First-principles data

brookite TiO2 with 4 Sn for Ti in 8 formula units (one quasi-random cell, stress-free) was studied in r2SCAN+rVV10 (remark: this method missed its lab check; these methods wrongly put other TiO2 phases below rutile; the brookite cell's phonons weren't tested), where its energy relative to the rutile phase equals 83.3 meV per formula unit. Within HSE, a Li–Zn defect pair (Li_Zn–Zn_Ga) in ZnGaInO4 [P2/m, no. 10] (ordered-cation model, ground-state structure for each q) (remark: not checked against measurements) is found to have a relaxation volume (charge +1, Fermi level at the valence band top) of 6.4 Å³ and a relaxation volume (charge +1, Fermi level at the conduction band bottom) of 10.1 Å³.